First-principles data

At the PBEsol on HSE06 geometries level, Ga on Si's site next to interstitial Cr in diamond cubic Si (Fd-3m) (charge +1, spin 2, about Cs symmetry, nucleus: Si with 4 Si at 2.33 to 2.42 Å and 1 Cr at 2.52 Å, 2.52 Å from the atom with the most spin, mean of 2 alike) (remark: the isotropic part lacks core polarization) shows an isotropic ²⁹Si hyperfine parameter A_iso of 5.23 MHz and an axial component b of the ²⁹Si hyperfine tensor (A∥ = a + 2b) of 1.26 MHz.

According to PBEsol on HSE06 geometries, substitutional aluminum on the silicon site paired with substitutional fluorine on the carbon site in 4H-SiC (4H polytype, charge +1, spin 1/2, on the hexagonal site of Si and the quasi-cubic site of C, about Cs symmetry, nucleus: Si with 4 C at 1.87 to 1.91 Å, 2.89 Å from the atom with the most spin, mean of 2 alike) (remark: this charge is never the stable one; the isotropic part lacks core polarization) has an isotropic ²⁹Si hyperfine parameter A_iso of -27.4 MHz and an axial component b of the ²⁹Si hyperfine tensor (A∥ = a + 2b) of -1.02 MHz.

At the DD-PBE0 on HSE06 geometries level, Ir on Si's site in β-Si3N4 (P63/m) (charge -2, spin 1/2, about C1 symmetry, nucleus: Si with 4 N at 1.64 to 1.76 Å, 3.14 Å from the atom with the most spin) (remark: the ground state is unsure; the isotropic part lacks core polarization) shows an isotropic ²⁹Si hyperfine parameter A_iso of 8.91 MHz and an axial component b of the ²⁹Si hyperfine tensor (A∥ = a + 2b) of -0.97 MHz.

According to r2SCAN on HSE06 geometries, Ga on Si's site next to Sn on Si's site in α-quartz SiO2 (P3221) (charge 0, spin 1/2, about C1 symmetry, nucleus: Si with 4 O at 1.60 to 1.62 Å, 3.79 Å from the atom with the most spin) (remark: the isotropic part lacks core polarization) has an isotropic ²⁹Si hyperfine parameter A_iso of 7.09 MHz and an axial component b of the ²⁹Si hyperfine tensor (A∥ = a + 2b) of -0.44 MHz.

At the r2SCAN on HSE06 geometries level, substitutional cobalt on the silicon site in Si2N2O (No. 36) (charge -2, spin 3/2, about C1 symmetry, nucleus: Si with 1 O at 1.56 Å and 3 N at 1.74 to 1.75 Å, 3.13 Å from the atom with the most spin) (remark: the isotropic part lacks core polarization) shows an isotropic ²⁹Si hyperfine parameter A_iso of -5.19 MHz and an axial component b of the ²⁹Si hyperfine tensor (A∥ = a + 2b) of -0.59 MHz.

At the r2SCAN on HSE06 geometries level, Mg on B's site next to Si on B's site in BN (F-43m) (charge +1, spin 1/2, about Cs symmetry, nucleus: Si with 4 N at 1.65 to 1.69 Å, part of the defect, 4.29 Å from the atom with the most spin) (remark: the isotropic part lacks core polarization) shows an isotropic ²⁹Si hyperfine parameter A_iso of 1.22 MHz and an axial component b of the ²⁹Si hyperfine tensor (A∥ = a + 2b) of -0.38 MHz.

At the DD-PBE0 on HSE06 geometries level, substitutional silicon on the hafnium site paired with an oxygen vacancy in polar orthorhombic HfO2 (No. 29) (charge -1, spin 1/2, on the O site with 3 Hf at a mean 2.10 Å, about C1 symmetry, nucleus: Si with 2 O at 1.74 to 1.75 Å, part of the defect and with the most spin) (remark: the electron may be partly the host's own; the isotropic part lacks core polarization) shows an isotropic ²⁹Si hyperfine parameter A_iso of -688 MHz and an axial component b of the ²⁹Si hyperfine tensor (A∥ = a + 2b) of -59.5 MHz.

According to r2SCAN on HSE06 geometries, substitutional lanthanum on the hafnium site paired with silicon on the hafnium site in hafnon (HfSiO4) (charge -2, spin 1/2, about C1 symmetry, nucleus: Si with 3 O at 1.71 to 1.77 Å, part of the defect and with the most spin) (remark: the isotropic part lacks core polarization) has an isotropic ²⁹Si hyperfine parameter A_iso of -2451 MHz and an axial component b of the ²⁹Si hyperfine tensor (A∥ = a + 2b) of -51.8 MHz.